Crystal, Symmetry, Method, Mean Bader charge on carbon atoms [e], Mean Bader charge on hydrogen atoms [e], Mean Bader charge on oxygen atoms [e], Mean Bader charge on nitrogen atoms [e], Mean Bader charge on chlorine atoms [e]
triclinic C7H12Cl3NO4, "P-1, No. 2", r²SCAN+rVV10, 0.61, 0.20, -1.25, -1.17, -0.17